Compound & Space group & Case & Theory & Remark & Result \\
\hline
Pd₆Y₂B & R3̄m, No. 166 & (0001)-oriented surface, 4.6 Å slab & DFT (PBEsol) & - & density of states within about 0.2 eV of the Fermi level 0.332 states/eV per atom \\
Au₃O₄ & P2₁/c, No. 14 & (010)-oriented surface, 13.6 Å slab & r2SCAN+rVV10 & - & density of states within about 0.2 eV of the Fermi level 0.593 states/eV per atom \\
Mo₄Nb₄O₁₉N & I4mm, No. 107 & - & SCAN & - & density of states within about 0.4 eV of the Fermi level 0.270 states/eV per atom \\
CoRh₃Ru₃ & R3m, No. 160 & (112̄0)-oriented surface, 5.3 Å slab & DFT (PBEsol) & - & work function 4.7 eV \\
Cu₂BaO₂ & I4₁/amd, No. 141 & Mn substituting for Cu, 1/12 substitution & DFT (PBEsol) & - & substitution energy 0.3 eV \\
Hf₂BN & Cmcm, No. 63 & - & r2SCAN+SOC & - & calculated band gap 0.0 eV \\
Ga₁₂FeY₄ & Im3̄m, No. 229 & neutral Y self-interstitial, 34 atoms per supercell & hybrid DFT (HSE06) & doubtful & net spin moment of the cell 4.252 μB \\
GeSi3 & P31m & neutral Ge vacancy (site 2 of 2), 72-atom cell & DFT (r2SCAN) & - & calculated gap between filled and empty levels 0.000 eV \\